Computed values

crystal & symmetry & case & functional & calculated energy gap [eV] & observed \\
\hline
GeSe$_{2}$ & I-42d & - & PBE & 1.6 & GeSe2 (amorphous): optical gap 2.25 eV \\
Au$_{2}$Al & - & (001) film, approximately 9 Å thick, with Hg on the outermost Au sites & PBEsol & 0.0 & - \\
BaCdSbF & P4/nmm & - & HSE06@PBE & 0.9 & - \\
Sr$_{2}$ZrSnO$_{6}$ & P4/mbm & - & rev-vdW-DF2 & 2.6 & - \\
Ga$_{4}$AlP$_{5}$ & I-4m2 & (100) face, thickness t = 7.7 Å & r²SCAN & 1.5 & - \\
CuInSe2 & Pmn21 & (100) surface, 6.2 Å film & PBE+D3 & 0.7 & bulk CuInSe2 (I-42d): band gap 1.04 eV (298 K) \\
2H-SiC & P6$_{3}$mc & - & HSE06@PBE & 3.2 & band gap 3.3 eV (2H, indirect) \\
Zr$_{4}$Se$_{4}$TeS$_{3}$ & - & sheet & HSEsol & 0.9 & - \\